* AgPtSc (space group P2_1/m, monoclinic): r2SCAN electronic density of states near the Fermi level (within about 0.4 eV) 0.480 states/eV per atom
* FeCu2Al4 (space group R-3m), (0001) surface, 19.7 Å film: MS-B86bl net magnetic moment μ 0.14 Bohr magnetons per atom
* Cr2W3(110) surface (space group P4/mmm, tetragonal), d_slab = 4.3 Å: PBEsol theoretical band gap 0.00 eV
* Ba2LaO6Sb (space group C2/m, monoclinic), point defect Ge_Sb, 1 in every 4 substituted: PBEsol energy of substitution 1.78 eV
* Ti3Se (space group I-4), (110) surface, 14.2 Å film: LDA WF 3.53 eV
* ordered In0.5Al0.5P (space group I-42d, tetragonal): r2SCAN atomic volume 22.9 Å^3/atom
* AgK2Se4V(100) surface (space group Fddd, orthorhombic), d_slab = 7.3 Å: r2SCAN surface energy per unit area 0.74 J/m^2
* Ca3Ni2Ga4 (space group C2/m), (010) surface, 6.4 Å film: PBEsol surface energy per unit area 1.12 J/m^2
* Ag3Pt2(101) surface (space group I4/mmm, tetragonal), d_slab = 8.3 Å: EAM (force field) surface energy per unit area 1.66 J/m^2
* Cu2Ga2SSe4Zn (space group Cm, monoclinic): r2SCAN threshold energy for strong absorption (10 per micrometer) 2.089 eV, reflectance at 589 nm 28.20 %, refractive index n (λ = 589 nm) 3.184, 589 nm extinction coefficient 0.482, refractive index n (λ = 193 nm) 2.247, 193 nm extinction coefficient 2.115
* Au8Al3 (space group R-3c), Pb substituting for Al (site 3 of 3), 1 in 12: SevenNet-l3i5 (machine-learned potential) energy of substitution 1.18 eV
* AlRu4Ta2Ti(110) surface (space group P4/mmm, tetragonal), d_slab = 4.4 Å: PBEsol WF 4.63 eV
* GeO4V(110) surface (space group I4_1md, tetragonal), d_slab = 6.6 Å: r2SCAN ionization energy 6.17 eV
* SrAuCuGe2 (space group I-4m2), (100) surface, 10.9 Å film: HSE06 WF 3.95 eV
* tetragonal SrTiO3 (space group I4/mcm), Mg substituting for Sr, 1 in 8: PBEsol energy of substitution 2.79 eV
* Pb4SSnTe4(010) surface (space group Cm, monoclinic), d_slab = 6.9 Å: r2SCAN (remark: doubtful: it includes the strain energy of another functional's geometry) surface energy per unit area 0.40 J/m^2
* CGaHf3 (space group Cmcm, orthorhombic): r2SCAN cell parameter a 3.363 Å, cell length b 11.35 Å, length of lattice vector c 8.883 Å
* MgPtPdAl (space group F-43m), (110) surface, 17.4 Å film: r2SCAN+SOC WF 4.46 eV
* Cu2PdTi2Zn2(10-11) surface (space group R-3m, rhombohedral), d_slab = 10.8 Å: HSE06 electronic density of states near the Fermi level (within about 0.2 eV) 0.411 states/eV per atom, DOS spin polarization near EF 4.37 %, maximum local spin moment 1.357 Bohr magnetons
* At6Cs2Po(111) surface (space group Fm-3m, cubic), d_slab = 20.7 Å: optB88-vdW EA 4.48 eV
* Al3Co (space group Cmcm, orthorhombic), point defect Al_Co^{0}, 24-atom simulation cell: WC electronic density of states near the Fermi level (within about 0.4 eV) 0.339 states/eV per atom
* Zr3InCN (space group P-3m1), neutral N vacancy, 36-atom cell, from the pure elements: BEEF-vdW (remark: doubtful: it includes the strain energy of another functional's geometry) formation energy E_f 3.21 eV
* PdPtZr6 (space group Pm-3, cubic), point defect Zr_Pt^{0}, 32-atom simulation cell: HISS electronic density of states near the Fermi level (within about 0.4 eV) 0.876 states/eV per atom
* rock-salt scandium phosphide (space group Fm-3m, cubic): r2SCAN theoretical band gap 0.00 eV [experimental value: band gap 1.1 eV (p to d gap)]
* Ga3V5(100) surface (space group I-4m2, tetragonal), d_slab = 9.1 Å: N12 electronic density of states near the Fermi level (within about 0.2 eV) 0.941 states/eV per atom
* NiPtTa4, (101) thin film, roughly 8 Å in thickness, outermost Ni sites occupied by Pd: LDA WF 4.35 eV
* MnO6Pt3 (space group Cmmm, orthorhombic), point defect Va_Pt^{0} (6-fold site), vs. pure elements, 30 atoms/cell: r2SCAN-L (remark: not the ground state; doubtful: it includes the strain energy of another functional's geometry) formation energy E_f 1.32 eV
* ordered Sr0.5Ca0.5Ni2Sn (space group P-6m2, hexagonal), point defect Ga_Sn, 1 in every 8 substituted: r2SCAN cell parameter a 4.312 Å, length of lattice vector c 10.14 Å, average bond length at the dopant site (6 nearest neighbors) 2.429 Å, volumetric strain based on volume per atom -1.113 %
* InScSe2(11-20) surface (space group R3m, rhombohedral), d_slab = 3.8 Å: r2SCAN theoretical band gap 2.11 eV
* Co3Cu2Y (space group P6/mmm, hexagonal), point defect Va_Y^{0}, 36-atom simulation cell: r2SCAN mean radial displacement of the defect's first coordination shell (positive outward) -0.059 Å, maximum displacement of a host atom from its unrelaxed position 0.246 Å
* Au4In2Pd (space group Cmmm, orthorhombic), point defect Cd_In, 1 in every 8 substituted: MS-B86bl electronic density of states near the Fermi level (within about 0.4 eV) 0.357 states/eV per atom
* gold (space group I4/mmm, tetragonal): PBEsol+D3(BJ) electronic density of states near the Fermi level (within about 0.4 eV) 0.248 states/eV per atom